Within r2SCAN+rVV10, the band of the Si-N stretch of NH2 bonded to Si (one mode per cell) at the reacting site after the step N-H* + Hf(NEtMe)4 → N-Hf(NEtMe)3* + HNEtMe on α-cristobalite SiO2(101) with 4.9 NH2 per nm² (1.6 nm² cell) (remark: one of several forms of this termination; the product may have lower forms) is found to have a mean bond length ⟨r⟩ of the stretching bonds of 1.684 Å, a Cartesian interatomic force constant along the bond of 25.1 eV/Å² and a fraction of the band's vibrational character from the assigned motion of 75 %.